Calculated properties

With DFT-PBEsol, we obtain for a neutral Sc-on-Ga antisite in Sc3GaAl2N6 (P-3m1) (48-atom cell, from the pure elements) a defect formation enthalpy ΔHf of -3.46 eV.

With MACE-MPA-0 (machine-learned potential), we obtain for a neutral N vacancy (site 2 of 2) in Hf5TiC2N4 (P-3m1) (36-atom cell, from the pure elements) a defect formation enthalpy ΔHf of 3.31 eV.

Calculations on a neutral S vacancy (site 2 of 3) in Zr2TiS6 (P-3m1) (36-atom cell, from the pure elements) with r²SCAN+D3(BJ) yield a defect formation enthalpy ΔHf of 3.99 eV.

With SevenNet-l3i5 (machine-learned potential), we obtain for a neutral native germanium interstitial (Ge_{i}) in Ge3Si4 (R-3m, #166) (42-atom cell, Si-rich) a defect formation enthalpy ΔHf of 2.96 eV.

Calculations on a neutral Cu-on-Nb antisite (3-fold site) in Nb2CuCS2 (P3m1) (24-atom cell, from the pure elements) with DFT-PBEsol yield a defect formation enthalpy ΔHf of 3.56 eV.

With DFT (LDA), we obtain for a neutral copper-on-rhodium antisite (Cu_{Rh}) (site 2 of 5) in Rh14CuAl (P4/mmm, #123) (32-atom cell, from the pure elements) (remark: doubtful: it includes the strain energy of another functional's geometry) a defect formation enthalpy ΔHf of 0.70 eV.

With vdW-DF-cx, we obtain for a neutral native tungsten interstitial (W_{i}) in W4MoS7Se3 (Cm, #8) (30-atom cell, from the pure elements) (remark: doubtful: it includes the strain energy of another functional's geometry) a defect formation enthalpy ΔHf of 4.10 eV.

With SCAN+rVV10, we obtain for a neutral silicon-site vacancy (V_{Si}) in Pd5SnSi (P4/mmm, #123) (28-atom cell, from the pure elements) (remark: doubtful: it includes the strain energy of another functional's geometry) a defect formation enthalpy ΔHf of 4.43 eV.

With r²SCAN+SOC, we obtain for a neutral germanium-site vacancy (V_{Ge}) in Cu9Zn2Ge (P4/mmm, #123) (48-atom cell, from the pure elements) (remark: doubtful: it includes the strain energy of another functional's geometry) a defect formation enthalpy ΔHf of 0.92 eV.

Calculations on a neutral zinc-on-gallium antisite (Zn_{Ga}) (site 5 of 6) in ZnGa6SnN8 (Pm, #6) (32-atom cell, from the pure elements) with DFT-PBEsol yield a defect formation enthalpy ΔHf of 2.04 eV.

With PET-OMAD-S (machine-learned potential), we obtain for a neutral niobium-site vacancy (V_{Nb}) in Nb2BGe (P6_3/mmc, #194) (32-atom cell, from the pure elements) a defect formation enthalpy ΔHf of 4.78 eV.

With SevenNet-0 (machine-learned potential), we obtain for a neutral Si vacancy in Sr2Mg2SiGe (P4mm) (24-atom cell, from the pure elements) a defect formation enthalpy ΔHf of 1.27 eV.

With rVV10, we obtain for a neutral selenium-site vacancy (v_{Se}) (3-fold site) in PdV2S2Se4 (C2/m, #12) (27-atom cell, from the pure elements) a defect formation enthalpy ΔHf of 1.57 eV.

With DFT-PBEsol, we obtain for a neutral oxygen-site vacancy (V_{O}) (next to 2 Ti) in Ba3Ti2MnO9 (P-3m1, #164) (45-atom cell, from the pure elements) a defect formation enthalpy ΔHf of 3.92 eV.

With hybrid DFT (HSE06), we obtain for a neutral S vacancy in RbNaZnS2 (C2/c) (30-atom cell, from the pure elements) (remark: doubtful: it includes the strain energy of another functional's geometry) a defect formation enthalpy ΔHf of 3.71 eV.

With DFT-PBEsol, we obtain for a neutral arsenic-site vacancy (V_{As}) (site 1 of 3) in Ga4BAs3Sb2 (R3m, #160) (40-atom cell, from the pure elements) (remark: doubtful) a defect formation enthalpy ΔHf of 1.78 eV.